At the PBEsol level, a sheet of NaNbCl6 shows an ionization potential (IP) of 7.66 eV.
At the PBE level, a sheet of WMoO6 (-1.2% uniaxial strain along a shortest lattice vector) (remark: doubtful) shows an ionization potential (IP) of 8.19 eV.
According to PBE, an ultrathin sheet of Pb2 S1 Se1 (remark: doubtful) has an ionization potential (IP) of 4.42 eV.
At the WC level, an ultrathin sheet of Pd1 Se2 shows an ionization potential (IP) of 5.43 eV.
According to optB86b-vdW, a sheet of SnS (on the lattice of SnSe) has an ionization potential (IP) of 5.09 eV.
According to PBE0@PBE, a sheet of BiSbSe2Te (-1% biaxial strain in its plane) has an ionization potential (IP) of 6.18 eV.
According to PBE, an ultrathin sheet of Hf2 Pt2 S5 Se3 (in-plane strain: +0.75%, biaxial) has an ionization potential (IP) of 5.70 eV.
At the LDA level, an ultrathin sheet of Ge1 Se1 Sn1 Te1 (ΔL/L0 = +1.6% along the in-plane direction orthogonal to a shortest lattice vector, other dimensions clamped) (remark: doubtful) shows an ionization potential (IP) of 4.26 eV.